| formula | symmetry | method | remark | ω_max(Γ) [1/cm] |
|---|---|---|---|---|
| orthorhombic Ga2PAs | Pmn21 | PET-OMAD-S (machine-learned potential) | without LO-TO splitting | 359 |